- potarite (PdHg), +1.5% biaxial strain in the (001) plane: AM05 electronic DOS in a window of about ±0.2 eV centered on the Fermi energy 0.284 states/eV per atom, mean carrier speed at the Fermi energy 9.388 10⁵ m/s, E(ε) − E(0) 3.064 meV atom⁻¹, ⟨σ_∥⟩ (tension positive) 1.845 GPa
- CsCl-type ruthenium aluminide, +0.8% uniaxial strain along [001]: DFT (PBE) electronic DOS in a window of about ±0.2 eV centered on the Fermi energy 0.810 states/eV per atom, mean carrier speed at the Fermi energy 5.469 10⁵ m/s, E(ε) − E(0) 0.619 meV atom⁻¹, uniaxial stress (tension positive) 1.794 GPa
- ZrTiSe4 [P2/m]: DFT (r2SCAN) electronic DOS in a window of about ±0.2 eV centered on the Fermi energy 0.130 states/eV per atom
- Sr₂TiNbO₆ [P4/mmm, No. 123], +2.4% biaxial strain in the (110) plane: DFT-LDA electronic DOS in a window of about ±0.2 eV centered on the Fermi energy 0.218 states/eV per atom